{"formula": "Ti₃C₂S", "sg": "P6₃/mmc", "case": "spin-orbit: if heavy", "xc": "r²SCAN", "300 K resistivity of 8-nm-wide square nanowires from r2SCAN, corrected for spin-orbit interaction where applicable [uOhm cm]": 49.0}
{"formula": "TiSiAs", "sg": "P4/nmm", "case": "spin-orbit: if heavy", "xc": "r²SCAN", "300 K resistivity of 8-nm-wide square nanowires from r2SCAN, corrected for spin-orbit interaction where applicable [uOhm cm]": 31.9}
{"formula": "Ni2Si3", "sg": "P63/mmc", "xc": "r²SCAN", "300 K resistivity of 8-nm-wide square nanowires from r2SCAN, corrected for spin-orbit interaction where applicable [uOhm cm]": 19.8, "Drude relaxation time at 300 K (r2SCAN, with any spin-orbit correction) [fs]": 12.0, "phonon-limited resistivity at 77 K from the Ziman formula (r2SCAN, including any spin-orbit correction) [uOhm cm]": 1.24, "plasma frequency (r2SCAN, with any SOC correction) [eV]": 6.42, "(1/ρ)(dρ/dT) of the phonon-limited resistivity at 300 K in r2SCAN with any SOC correction [% per K]": 0.387, "electrical resistivity anisotropy ratio (max/min)": 2.03}
{"formula": "strontium calcium yttrium oxide (Sr₆Ca₂YO₉)", "sg": "P-31m", "case": "spin-orbit: if heavy", "xc": "r²SCAN", "300 K resistivity of 8-nm-wide square nanowires from r2SCAN, corrected for spin-orbit interaction where applicable [uOhm cm]": 78.9}
{"formula": "palladium boride (Pd₂B)", "sg": "Pnnm", "xc": "r²SCAN", "300 K resistivity of 8-nm-wide square nanowires from r2SCAN, corrected for spin-orbit interaction where applicable [uOhm cm]": 18.0, "Drude relaxation time at 300 K (r2SCAN, with any spin-orbit correction) [fs]": 12.8, "phonon-limited resistivity at 77 K from the Ziman formula (r2SCAN, including any spin-orbit correction) [uOhm cm]": 2.11, "plasma frequency (r2SCAN, with any SOC correction) [eV]": 5.84, "(1/ρ)(dρ/dT) of the phonon-limited resistivity at 300 K in r2SCAN with any SOC correction [% per K]": 0.369, "electrical resistivity anisotropy ratio (max/min)": 2.96}
{"formula": "YMg5Rh", "sg": "Cmcm", "case": "spin-orbit: if heavy", "xc": "r²SCAN", "300 K resistivity of 8-nm-wide square nanowires from r2SCAN, corrected for spin-orbit interaction where applicable [uOhm cm]": 20.4}
{"formula": "Zr-Rh compound Zr₂Rh", "sg": "I4/mmm", "case": "spin-orbit: if heavy", "xc": "r²SCAN", "300 K resistivity of 8-nm-wide square nanowires from r2SCAN, corrected for spin-orbit interaction where applicable [uOhm cm]": 44.8}
{"formula": "MoAs", "sg": "P-6m2", "case": "spin-orbit: if heavy", "xc": "r²SCAN", "300 K resistivity of 8-nm-wide square nanowires from r2SCAN, corrected for spin-orbit interaction where applicable [uOhm cm]": 21.7}
{"formula": "barium yttrium oxide (Ba₅YO₆)", "sg": "C2/m", "xc": "r²SCAN", "300 K resistivity of 8-nm-wide square nanowires from r2SCAN, corrected for spin-orbit interaction where applicable [uOhm cm]": 91.1, "Drude relaxation time at 300 K (r2SCAN, with any spin-orbit correction) [fs]": 13.0, "phonon-limited resistivity at 77 K from the Ziman formula (r2SCAN, including any spin-orbit correction) [uOhm cm]": 7.97, "plasma frequency (r2SCAN, with any SOC correction) [eV]": 2.55, "temperature coefficient of resistivity (TCR) due to electron-phonon scattering at 300 K [% per K]": 0.382, "r2SCAN electrical resistivity anisotropy ratio (max/min, including any SOC correction)": 2.14}
{"formula": "Li-Pd-Be-Al compound Li₃Pd₄Be₁₆Al", "sg": "I-42m", "xc": "r²SCAN", "300 K resistivity of 8-nm-wide square nanowires from r2SCAN, corrected for spin-orbit interaction where applicable [uOhm cm]": 39.6, "Drude relaxation time at 300 K (r2SCAN, with any spin-orbit correction) [fs]": 22.2, "phonon-limited resistivity at 77 K from the Ziman formula (r2SCAN, including any spin-orbit correction) [uOhm cm]": 0.78, "plasma frequency (r2SCAN, with any SOC correction) [eV]": 3.85, "temperature coefficient of resistivity (TCR) due to electron-phonon scattering at 300 K [% per K]": 0.512, "r2SCAN electrical resistivity anisotropy ratio (max/min, including any SOC correction)": 1.04}
{"formula": "Cu-Al compound Cu₃Al", "sg": "P6₃/mmc", "case": "spin-orbit: if heavy", "xc": "r²SCAN", "300 K resistivity of 8-nm-wide square nanowires from r2SCAN, corrected for spin-orbit interaction where applicable [uOhm cm]": 11.6}
{"formula": "zirconium germanide (Zr₂Ge)", "sg": "I4/mcm", "case": "spin-orbit: if heavy", "xc": "r²SCAN", "300 K resistivity of 8-nm-wide square nanowires from r2SCAN, corrected for spin-orbit interaction where applicable [uOhm cm]": 17.9}
{"formula": "orthorhombic nickel germanide", "xc": "r²SCAN", "300 K resistivity of 8-nm-wide square nanowires from r2SCAN, corrected for spin-orbit interaction where applicable [uOhm cm]": 20.5, "Drude relaxation time at 300 K (r2SCAN, with any spin-orbit correction) [fs]": 17.0, "phonon-limited resistivity at 77 K from the Ziman formula (r2SCAN, including any spin-orbit correction) [uOhm cm]": 1.61, "plasma frequency (r2SCAN, with any SOC correction) [eV]": 5.12, "(1/ρ)(dρ/dT) of the phonon-limited resistivity at 300 K in r2SCAN with any SOC correction [% per K]": 0.366, "electrical resistivity anisotropy ratio (max/min)": 1.25}
{"formula": "CaLaGa4", "sg": "P6/mmm", "case": "spin-orbit: if heavy", "xc": "r²SCAN", "300 K resistivity of 8-nm-wide square nanowires from r2SCAN, corrected for spin-orbit interaction where applicable [uOhm cm]": 67.3}
{"formula": "nickel scandium nitride (NiSc₄N₃)", "sg": "P4/mmm", "xc": "r²SCAN", "300 K resistivity of 8-nm-wide square nanowires from r2SCAN, corrected for spin-orbit interaction where applicable [uOhm cm]": 19.5, "Drude relaxation time at 300 K (r2SCAN, with any spin-orbit correction) [fs]": 29.9, "phonon-limited resistivity at 77 K from the Ziman formula (r2SCAN, including any spin-orbit correction) [uOhm cm]": 1.39, "plasma frequency (r2SCAN, with any SOC correction) [eV]": 3.06, "(1/ρ)(dρ/dT) of the phonon-limited resistivity at 300 K in r2SCAN with any SOC correction [% per K]": 0.447, "electrical resistivity anisotropy ratio (max/min)": 95.41}
{"formula": "Co-Be-Al compound Co₄Be₁₇Al₃", "sg": "P-4m2", "xc": "r²SCAN", "300 K resistivity of 8-nm-wide square nanowires from r2SCAN, corrected for spin-orbit interaction where applicable [uOhm cm]": 58.4, "Drude relaxation time at 300 K (r2SCAN, with any spin-orbit correction) [fs]": 27.8, "phonon-limited resistivity at 77 K from the Ziman formula (r2SCAN, including any spin-orbit correction) [uOhm cm]": 1.04, "plasma frequency (r2SCAN, with any SOC correction) [eV]": 2.52, "temperature coefficient of resistivity (TCR) due to electron-phonon scattering at 300 K [% per K]": 0.525, "r2SCAN electrical resistivity anisotropy ratio (max/min, including any SOC correction)": 1.36}